Computed values

Task: estimate the DFT (r2SCAN) result for Y5Ga2Al (I4/mcm).
Answer: magnetisation 0.047 T and spin polarisation at Fermi level 5 %

Task: estimate the DFT (r2SCAN) result for Sc5Co2Pt (I4/mcm).
Answer: magnetisation 0.013 T and spin polarisation at Fermi level 15 %

Q: What does DFT (r2SCAN) give for Eu3(BH4)3(BO3) (Cmc21)?
A: The magnetisation is 1.03 T.

Q: What does r2SCAN+rVV10 give for YAgUS4 (Imma)?
A: The magnetisation is 0.13 T and the spin polarisation at Fermi level is 100 %.

Q: What does r2SCAN+U+rVV10 give for AgV2Br8 (C2/m)?
A: The magnetisation is 0.10 T and the spin polarisation at Fermi level is 100 %.

Task: estimate the DFT (r2SCAN) result for FePd6Au5 (Cmmm).
Answer: magnetisation 0.28 T and spin polarisation at Fermi level -30 %

Task: estimate the r2SCAN+U result for Tl2HgNpBr8 (P2/m).
Answer: magnetisation 0.075 T

Task: estimate the DFT (r2SCAN) result for Fe3PdP4 (Pm).
Answer: magnetisation 0.057 T and spin polarisation at Fermi level 27 %